First-principles data

| Formula | Symmetry | Case | Theory | Remark | Result |
|---|---|---|---|---|---|
| oxygen vacancy in 1:1:4 amorphous In-Ga-Zn oxide (In:Ga:Zn cation ratio) | - | Fermi level at the conduction band minimum, against ½O2 | HISS | a learned potential made the glass; not checked against measurements | sample-to-sample standard deviation of E_form at the most favourable site, charge state +2 0.26 eV |
| sphalerite zinc selenide | - | Se vacancy (V_Se), in its lowest form at each charge | DFT (r2SCAN) | not checked against measurements | triply degenerate eigenvalue of the elastic dipole tensor (q = +2, EF = Ev, > 0 for dilatation of the crystal) 9.8 eV |
| Zn2SnO4 (P4122):Ga_Zn 6.25%, 1.5×10²¹ cm⁻³ | - | periodic array of neutral dopants, site beside 6 O, at the undoped r2SCAN lattice, site symmetry 2, no spin-orbit coupling | LAK on r2SCAN geometries | the same calculation in HSE06 missed its lab check; another form is close in energy, and other methods may prefer it | calculated bandgap shift of the undoped host with the same number of added electrons and a uniform compensating background -0.008 eV; optical band gap widening (undoped host, same electron concentration, jellium background) 1.353 eV; electron optical effective mass (undoped host, same electron concentration, jellium background) 0.465 m_0; unscreened plasma energy ħω_p of the undoped host at the same electron density in jellium 2.14 eV |
| a-In–Ga–Zn–O with cation ratio In:Ga:Zn = 1:4:1 | - | O atom (bonded to 1 In and 2 Ga; 3.48 Å from the defect) at interstitial H (charge +1; as a hydroxyl; nearest metals Ga at 2.4 Å, In at 2.7 Å, Ga at 3.0 Å, Zn at 3.1 Å and Ga at 3.4 Å) | DFT (r2SCAN) | not checked against measurements; a learned potential made the glass; without the cell's charged background, about 0.2 eV higher per unit of positive charge; with the core hole its sign may differ | initial-state O 1s binding energy relative to the average for oxygen in the defect-free film 0.35 eV; initial-state O 1s core-level binding energy shift relative to the same atom in the defect-free structure 0.22 eV |
| gas-phase dissociation MoCp(NO) → Mo(NO) + Cp | - | - | CCSD(T)//ωB97X-D3(BJ) | not checked against measurements; some of this molecule's thresholds have a large triples correction; a ground state's spin is unsure | bond dissociation energy at 0 K 3.81 eV |
| monoclinic IGZO (InGaZnO4) | P2/m, #10 | N–N complex (N_O–N_O), Ga and Zn ordered in rows, charge -1, spin 1/2, on the O site with 2 Ga and 2 Zn at a mean 2.03 Å and the O site with 2 Ga and 2 Zn at a mean 2.03 Å, about C1 symmetry, nucleus: N with 2 Ga at 1.91 to 1.94 Å and 1 Zn at 1.98 Å, part of the defect and with the most spin | hybrid DFT (HSE06) | - | local p-channel spin population (PAW-sphere projection) 0.546 electrons |
| tetragonal niobium phosphide (NbP) | I41md, #109 | unsupported (100) film with a thickness of 0.67 nm, made, 4 atomic layers, with 2.6 Cl atoms/nm² adsorbed in an ordered layer on the top face, 300 K, current along [010] | DFT (r2SCAN) | not checked against measurements | ballistic conductance per unit width G/W 2.97 G₀/nm; ballistic conductance normalised to cross-sectional area 0.343 ×10¹⁵ S/m²; ballistic conductance per unit area relative to bulk 5.68; CRTA conductivity divided by the bulk value at identical τ 2.98; fraction of the adsorbate-free film's ballistic conductance along the same lattice direction 0.725 |
| wurtzite AlN | P63mc | Hf on Al's site next to Li on Al's site, charge 0, spin 1/2, about C1 symmetry, nucleus: Al with 4 N at 1.87 to 1.89 Å, 1.89 Å from the atom with the most spin, the higher in isotropic coupling's size of 2 such | hybrid DFT (HSE06) | the isotropic part lacks core polarization | smallest-magnitude principal value of the ²⁷Al hyperfine tensor -26.5 MHz; aluminum-27 A-tensor principal value ranked second by magnitude -29.7 MHz; ²⁷Al principal hyperfine constant Aii (largest in magnitude) -30.7 MHz |
| reaction Al(Me-amd)I* → AlI* + Me-amd* on Al-terminated NiAl(100) | - | Me-amd: N,N'-dimethylacetamidinate | RPBE//rev-vdW-DF2 | - | forward activation barrier from the adsorbed reactant 0.43 eV |
| Ge(110) with a single hydrogen atom chemisorbed on each first-layer germanium atom | - | etch step (*Ge)(*GeH)2Ge(NH2) + HF(g) → (*Ge)(*GeH)GeF(NH2) + *GeH2 (HF breaking the Ge-Ge chain bond), 1.36 nm² cell | r2SCAN+rVV10 | - | μ⊥(TS) − μ⊥(initial surface) per cell, positive toward the vacuum -0.11 e Å; Hirshfeld atomic charge q(F) of the reacting atom at the TS -0.26 e; Hirshfeld atomic charge q(H) of the reacting atom at the TS 0.00 e; change in outward dipole moment per cell from the initial surface to the adsorbed products 0.09 e Å |
| substitutional Sb on an Si site at the coincidence interface between tetragonal MoSi2(110) and Ru(0001) | - | one solute atom per 1.24 nm², matched at 7:19 surface cells, rotated by 4.2°, Ru strained by 1.6% and 1.3% | RPBE | the same calculation in r2SCAN missed its lab check; an idealized interface, with no sites tried inside the Ru; the conductor would break within itself first | Rice-Wang change in work of separation per solute atom, solute on the Ru fracture surface (negative if embrittling) -2.43 eV |
| Hf adatom on Pd(100) | - | - | DFT (PBEsol) | the same calculation in r2SCAN+rVV10 missed its lab check on metal adatoms | adatom adsorption energy, E_ads = E(slab+atom) − E(slab) − E(atom) -9.037 eV |
| amorphous In-Ga-Zn oxide (In:Ga:Zn = 5:1:3) | - | O atom (bonded to 3 In; 3.62 Å from the defect) at an O vacancy (charge +2; the missing O was bonded to 2 In and 2 Zn; nearest metals In at 2.1 Å, Zn at 2.2 Å, In at 2.6 Å, Zn at 2.8 Å and In at 3.4 Å) | DFT (r2SCAN) | such values missed their lab check; a learned potential made the glass | ¹⁷O QCC (C_Q) 5.72 MHz; asymmetry parameter η of the electric field gradient tensor 0.25 |
| a-In–Ga–Zn–O with cation ratio In:Ga:Zn = 3:2:1 | - | O atom (bonded to 2 In and 1 Ga; 3.08 Å from the defect) at interstitial H (charge +1; as a hydroxyl; nearest metals Ga at 2.4 Å, In at 2.5 Å, In at 2.8 Å, In at 2.9 Å and In at 3.0 Å) | DFT (r2SCAN) | such values missed their lab check; a learned potential made the glass | ¹⁷O QCC (C_Q) 5.30 MHz; asymmetry parameter η of the electric field gradient tensor 0.47 |
| amorphous Ga-Zn-O with Ga:Zn = 5:1 | - | O atom (bonded to 3 Ga at 1.89 to 1.92 Å), defect-free, quenched sample 8 | HSE06 on r2SCAN geometries | such values missed their lab check; a learned potential made the glass | ¹⁷O QCC (C_Q) 6.05 MHz |
| bilayer of boron phosphide on MoSSe (S-Mo-Se from the bottom) in AbA Cb stacking | - | sites lettered from the bottom, anions in capitals, strained to a common lattice | optB86b-vdW | not checked against measurements; sensitive to the choice of valence shells | ΔE relative to AbA Ba stacking -24.05 meV per unit cell; perpendicular distance between facing atomic planes of neighbouring layers 3.373 Å |